Computed values

With r2SCAN, we obtain for monoclinic RbH2PO3Se (No. 8) a volume of 16.1 Å³/atom.

Calculations on monoclinic Mo2Bi3YO12 (No. 15) with r2SCAN yield a volume of 14.4 Å³/atom.